When the Sr-Al-Pd-Ga compound SrAlPd₂Ga (space group No. 119) is calculated with DFT-PBEsol (remark: without LO-TO splitting), the top zone-centre optical mode is 260 cm-1.